Within r2SCAN, SrFeCuAs2 (P3m1) is found to have a shear modulus of 36 GPa and a Young's modulus of 91 GPa.